Simulation summary

According to DFT-HSE06, triclinic Ag11ScRuO4(PO4)3 (P1) has a computed lowest direct bandgap of 1.96 eV.